Computed values

crystal, case, functional, remark, result
α-cristobalite SiO2(101) surface with a coverage of 4.9 F/nm², "etch step (*O)SiF3 + HF(g) + HF(g) → *OH + HF(g) + SiF4(g) (HF breaking the last Si-O back bond, with a second HF as the proton's relay; once the site has reacted with 2 HF), 1.63 nm² cell", r2SCAN+rVV10, -, new O-H bond length in the product 0.97 Å
Si-I, "complex formed by substitutional B and Cr in an interstitial position (B(Si)–Cr(i)), charge +1, spin 2, about Cs symmetry, nucleus: Si with 1 B at 2.09 Å and 3 Si at 2.39 Å, 4.32 Å from the atom with the most spin", HSE06, the isotropic part lacks core polarization, ²⁹Si principal hyperfine coupling constant (smallest in magnitude) -8.16 MHz; middle principal silicon-29 HFC value by magnitude -8.26 MHz; largest-magnitude principal value of the ²⁹Si hyperfine tensor -9.36 MHz
the reaction CH2CCHCCH* → CHCCHCCH* + H* on Al/Ir-terminated IrAl(110), -, RPBE//rev-vdW-DF2, not checked against measurements, "reaction energy relative to isolated adsorbed species, without coadsorbate interactions -0.05 eV"
amorphous InGaZnO4, "O atom (bonded to 2 Ga and 1 Zn; 3.51 Å from the defect) at an O vacancy holding two H (charge +2; as one H on metal and a hydroxyl; the missing O was bonded to 2 Ga and 1 Zn; nearest metals Ga at 1.8 Å, Ga at 1.9 Å, Zn at 2.5 Å, Zn at 3.9 Å and Ga at 3.9 Å)", r2SCAN, such values missed their lab check; a learned potential made the glass, C_Q(¹⁷O) 4.85 MHz; ηQ 0.44
the gas-phase dissociative electron attachment e⁻ + Co(SiH3)(CO)3 → Co(CO)3⁻ + SiH3, -, PBE0-D3(BJ)//ωB97X-D3(BJ), not checked against measurements; the double hybrid and the other functionals disagree, thermochemical threshold Eth(0 K) 0.43 eV
reaction TaCp(CO)* → Ta(Cp)* + CO* on Al-terminated Al3Ta(110), -, harmonic transition-state theory on r2SCAN+rVV10//rev-vdW-DF2, the same calculation in rev-vdW-DF2 missed its lab check on barriers; a much lower path may exist; an earlier saddle may be higher, lg(k_fwd/s⁻¹) at 200 °C -6.3; lg(k_fwd/s⁻¹) at 300 °C -2.9; lg(k_fwd/s⁻¹) at 400 °C -0.4; log10 of the backward rate constant in site⁻¹ s⁻¹ at 300 °C and unit coverages 6.8
the gas-phase reaction Nb(iPr)Cl4 → NbCl4 + iPr, -, r2SCAN-D4//PBE0-D3(BJ), not checked against measurements, BDE at 298 K 134.5 kJ/mol
amorphous TiO2 film surface with an areal OH density of 4.1/nm², "reaction C4H9S* + H* → BuSH at a full inhibitor layer of butanethiol (bound by BuSH + OH* → C4H9S* + H2O; 2.7 per nm²), 1.46 nm² cell", ωB97M-V//r2SCAN+rVV10, r2SCAN+rVV10 missed its lab check on layers' densities and losses; a higher saddle may lie on the way; one patch of a glass that a learned potential made; the reference surface relaxed to a lower form, activation barrier 1.07 eV